Simulation summary

[DFT-r2SCAN] Ir3RhFe6 [P2_1/m]: modulus of the Rh atomic spin moment with SO coupling = 1.12 μ_B, modulus of the Ir atomic spin moment with SO coupling = 0.95 μ_B, net spin magnetic moment including spin–orbit interaction = 22.94 μB per formula unit
[DFT-r2SCAN] La3Cu2Sn3 [Cmcm]: modulus of the La atomic spin moment with SO coupling = 0.12 μ_B
[DFT-r2SCAN] MoKTeO6 [P-31c]: modulus of the Mo atomic spin moment with SO coupling = 0.43 μ_B
[r²SCAN+U] SrPuO4 [C2/m]: modulus of the Pu atomic spin moment with SO coupling = 1.91 μ_B, net spin magnetic moment including spin–orbit interaction = 1.94 μB per formula unit
[DFT-r2SCAN] PtNi2Fe [I-4m2]: modulus of the Fe atomic spin moment with SO coupling = 3.26 μ_B, modulus of the Ni atomic spin moment with SO coupling = 0.80 μ_B, modulus of the Pt atomic spin moment with SO coupling = 0.38 μ_B, net spin magnetic moment including spin–orbit interaction = 4.97 μB per formula unit
[DFT-r2SCAN] Hf2NbPd9 [P4/mmm]: modulus of the Nb atomic spin moment with SO coupling = 0.77 μ_B, net spin magnetic moment including spin–orbit interaction = 1.18 μB per formula unit
[DFT-r2SCAN] PtRhRuNi [I-4m2]: modulus of the Ni atomic spin moment with SO coupling = 0.41 μ_B
[r²SCAN+U+rVV10] KTl2VCl6 [R-3]: modulus of the V atomic spin moment with SO coupling = 1.75 μ_B, net spin magnetic moment including spin–orbit interaction = 2.00 μB per formula unit
[r²SCAN+U] BiCu2F8 [I222]: modulus of the Cu atomic spin moment with SO coupling = 0.75 μ_B, net spin magnetic moment including spin–orbit interaction = 1.04 μB per formula unit
[DFT-r2SCAN] YNiHf2N4 [Cmcm]: modulus of the Ni atomic spin moment with SO coupling = 0.67 μ_B
[r²SCAN+rVV10] RbKPu2Cl8 [P2/m]: modulus of the Pu atomic spin moment with SO coupling = 4.51 μ_B
[r²SCAN+rVV10] ReCl5 [P21/c]: modulus of the Re atomic spin moment with SO coupling = 1.10 μ_B, net spin magnetic moment including spin–orbit interaction = 1.94 μB per formula unit
[DFT-r2SCAN] FeHfH3 [Cmcm]: modulus of the Fe atomic spin moment with SO coupling = 0.96 μ_B
[DFT-r2SCAN] PaCe2Sr3N6 [C2/m]: modulus of the Ce atomic spin moment with SO coupling = 0.46 μ_B, net spin magnetic moment including spin–orbit interaction = 0.98 μB per formula unit
[r²SCAN+U] Co2V3WP6O24 [P1]: modulus of the Co atomic spin moment with SO coupling = 2.67 μ_B, modulus of the V atomic spin moment with SO coupling = 1.51 μ_B, modulus of the W atomic spin moment with SO coupling = 0.43 μ_B, net spin magnetic moment including spin–orbit interaction = 1.04 μB per formula unit
[DFT-r2SCAN] Ta3Mn8In [P3m1]: modulus of the Ta atomic spin moment with SO coupling = 0.14 μ_B
[DFT-r2SCAN] Pd8Mn2Te [C2/m]: modulus of the Mn atomic spin moment with SO coupling = 4.13 μ_B
[r²SCAN+rVV10] PuBaS3 [Pnma]: modulus of the Pu atomic spin moment with SO coupling = 3.74 μ_B, net spin magnetic moment including spin–orbit interaction = 3.84 μB per formula unit
[DFT-r2SCAN] Co3Ir5 [Cmmm]: modulus of the Co atomic spin moment with SO coupling = 1.98 μ_B
[DFT-r2SCAN] Sr2LuReO6 [P-1]: modulus of the Re atomic spin moment with SO coupling = 0.83 μ_B
[r²SCAN+U] NpNa3Cl6 [R-3]: modulus of the Np atomic spin moment with SO coupling = 3.59 μ_B, net spin magnetic moment including spin–orbit interaction = 3.88 μB per formula unit
[DFT-r2SCAN] Mg2ScNpN4 [P2/m]: modulus of the Np atomic spin moment with SO coupling = 1.70 μ_B, net spin magnetic moment including spin–orbit interaction = 1.91 μB per formula unit
[DFT-r2SCAN] Np3SrRb4O12 [Im-3m]: modulus of the Np atomic spin moment with SO coupling = 0.88 μ_B
[DFT-r2SCAN] CrTaB4 [P6/mmm]: modulus of the Cr atomic spin moment with SO coupling = 2.42 μ_B